Simulation summary

formula & symmetry & case & theory & remark & result \\
\hline
gaseous Hf(CF3)(OMe)3⁻ & - & doublet, anion of: trimethoxo(trifluoromethyl)hafnium & ωB97X-D3(BJ) & the ion is at best metastable & central atom–ligand distance d(Hf–C) 2.409 Å; central atom–ligand distance d(Hf–O) 1.986 Å; smallest C–Hf–O valence angle 84 deg; widest C–Hf–O angle 149 deg; O-Hf-O bond angle (min.) 103 deg; θ$_{max}$(O–Hf–O) 145 deg \\
hydroxylated MgO(111), with 13.1 bridging OH per nm² & - & surface Mg atom (bonded to 5 O, and to N of the adsorbate; 1.1 Å below the adsorbate-free surface's top heavy atom; one of 3 alike) beside the adsorbed product of the step OH* + aniline → NHPh* + H2O, coverage 1.09 per nm² & PBEsol ΔSCF on r²SCAN+rVV10 geometries & its calibration, in a metal, may not carry over; the product may have lower forms & magnesium 2p3/2 ionisation energy referred to the adsorbate-free surface's vacuum level after calibration against a single measured line 51.45 eV \\
BaMo$_3$Se$_3$ & P6$_3$/m & r2SCAN-optimized geometry & r2SCAN meta-GGA & - & (ρ₀λ)_a, constant mean free path 173 ×10⁻¹⁶ Ω m²; ρ₀λ product along c (constant mean free path approximation) 14.9 ×10⁻¹⁶ Ω m²; ρλ product (constant mean free path, from the direction-averaged conductivity) 38.1 ×10⁻¹⁶ Ω m² \\
hydroxylated m-ZrO$_2$($\bar{1}$11) surface (4.5 bridging OH/nm²) & - & reaction O-H* + MoCl5 → O-MoCl4* + HCl at a full inhibitor layer of butanethiol (bound by BuSH + OH* → C4H9S* + H2O; 3.0 per nm²), less one molecule per cell,, 1.33 nm² periodic slab, gas held at 10 Pa & transition-state theory on rev-vdW-DF2//r²SCAN+rVV10 & not checked against measurements; from a constrained structure, not a true saddle; the true top may be higher; with estimated vibrations & log10(r$_{net}$ / s⁻¹) per site at 250 °C, competing reactions neglected -1.4; log10(r$_{net}$ / s⁻¹) per site at 400 °C, competing reactions neglected 1.9; log10(r$_{net}$ / s⁻¹) per site at 550 °C, competing reactions neglected 2.1 \\
beta-Si3N4 & P63/m & Mg on Si's site next to a vacancy of N, charge +1, Cs symmetry, local vibrational mode: the 2nd highest of 2, mostly of atoms other than the defect's Mg & r2SCAN meta-GGA & may lie within the host's longitudinal optical band & mode kinetic energy fraction on N at 1.91 Å from the defect Mg atom (higher value of 2 such neighbors) 0.35; fraction of the mode's kinetic energy on an N atom 1.91 Å from the defect's Mg (smaller fraction of 2 such atoms) 0.32; normalized kinetic energy distribution (KED) weight in the mode for a neighboring N atom 1.92 Å away from the defect's Mg 0.03 \\
t-phase HfO$_2$ (space group P42/nmc) with 6.25 cation% Si & - & Hf$_{30}$Si$_2$O$_{64}$ SQS supercell, one configuration, matched to the polar phase's (001) plane at -1% biaxial strain, own lowest-energy orientation & HSE06 on r²SCAN+rVV10 geometries & not checked against measurements; the tetragonal cell is distorted, and is tetragonal only on average & E$_{HOMO}$ − E$_{HOMO}$(polar Pca2_1 film), anion-aligned -0.11 eV; lowest unoccupied level relative to that of the polar Pca21 film, aligned at the anions -0.04 eV \\
single W adatom on a 1-ML pseudomorphic Pt overlayer on Ru(0001) & - & - & r²SCAN+rVV10 & the added element's arrangement is assumed & d$_{min}$(adatom–Pt) at the saddle point of the lowest-energy hopping path 2.40 Å; saddle-point height over the outermost atom of the clean surface, lowest-energy hopping path 1.86 Å; QTAIM (Bader) charge at the saddle point of the lowest-barrier hop 0.88 e; unsigned Hirshfeld spin moment of the adatom in the transition state for the easiest hop 1.94 μB \\
dissociative electron ionisation of an isolated CH$_2$F molecule giving neutral CH$_2$, F⁺ and 2 outgoing electrons & - & - & B2GP-PLYP-D3(BJ)//ωB97X-D3(BJ) & not checked against measurements & 0 K thermochemical limit for the reaction 22.45 eV \\
Ir & Fm-3m & free-standing 0.67 nm thick (111) film, 3 atomic layers, with 7.8 O atoms/nm² adsorbed in an ordered layer on the top face, 300 K, current along [10-1] & r2SCAN meta-GGA & not checked against measurements; magnetic here, unlike the bulk, perhaps spuriously; functionals differ widely on its moments & ballistic conductance per unit width for a Fermi level shift of -0.2 eV 12.8 G₀/nm; ballistic conductance per unit width for a Fermi level shift of -0.1 eV 13.1 G₀/nm; ballistic conductance per unit width for a Fermi level shift of +0.1 eV 12.2 G₀/nm; ballistic conductance per unit width for a Fermi level shift of +0.2 eV 12.2 G₀/nm \\
titanium monoaluminide & P4/mmm & - & r2SCAN meta-GGA & run without spin, though r2SCAN would give the crystal moments & a-axis length 2.812 Å; c-axis lattice parameter 4.065 Å \\
gas-phase dissociative ionization e⁻ + TiCl3(OiPr) → TiCl2(OiPr) + Cl⁺ + 2 e⁻ & - & - & PBE0-D3(BJ)//ωB97X-D3(BJ) & not checked against measurements & 0 K thermochemical limit for the reaction 16.95 eV \\
amorphous InGaZnO4 & - & O atom (bonded to 3 In and 1 Zn; 2.70 Å from the defect) at an O vacancy holding one H (charge -1; as H on metal; the missing O was bonded to 1 In and 3 Zn; nearest metals In at 1.4 Å, Zn at 2.2 Å, Zn at 2.4 Å, Zn at 3.0 Å and In at 3.2 Å) & r2SCAN meta-GGA & such values missed their lab check; a learned potential made the glass; metals trap two of the electrons, and in HSE06 such forms are almost never as stable as charge +1; includes a lasting rearrangement of the glass & ¹⁷O quadrupole coupling constant (C_Q) 2.69 MHz; η$_Q$ 0.69 \\
fcc caesium & - & - & RPBE + Boltzmann transport with electron-phonon scattering & - & resistivity due to electron-phonon scattering at 295 K 24.1 uOhm cm; electron mean free path λ at 295 K, from the ρλ product and the phonon-limited resistivity 13.7 nm \\
aluminum(III) oxide & - & primary knock-on oxygen atom, structure: corundum, PKA coordination: 4 Al, cell: 190 atoms, temperature: 0 K, recoil angle to [10$\bar{1}$0]: ~3°, angle from head-on to a bonded neighbor: 39°, impact parameter: 0.2 Å (O atom 2.9 Å ahead), recoil energy: 56.3 eV, one trajectory & r²SCAN molecular dynamics & - & PKA kinetic energy at t = 28.26 fs 2.18 eV; PKA kinetic energy at t = 42.84 fs 0.09 eV; PKA kinetic energy at t = 61.87 fs 0.55 eV; PKA kinetic energy at t = 93.29 fs 0.18 eV; PKA kinetic energy at t = 139.65 fs 0.74 eV; PKA kinetic energy at t = 209.91 fs 0.19 eV \\
Hf$_{0.5}$Zr$_{0.5}$O$_2$ + 6.25 at.% Sm (cation basis), orthorhombic Pbca, antipolar, with 1.56% of O sites empty to balance the dopant charge & - & fully relaxed Hf$_{15}$Zr$_{15}$Sm$_2$O$_{63}$ supercell, one special quasi-random structure & HSE06 on r²SCAN+rVV10 geometries & not checked against measurements & relative energy (polar Pca2_1 phase = 0) -5.4 meV per formula unit \\
amorphous SiOC (9 at.% C, no H, modeled as Si$_{42}$C$_{10}$O$_{64}$) & - & reaction Si-O + HF → Si-F + H-O of one molecule with one Si-O bond, for one 1.67 Å Si–O bond chosen for its low-energy transition state, attacked Si coordinated by 4 O, leaving O by 2 Si, Si–O–Si angle 133° & r²SCAN on r²SCAN+rVV10 geometries & not checked against measurements; the glass is a bond-switching model & energy of the pre-reaction complex relative to the gas-phase molecule and the bare glass -0.43 eV \\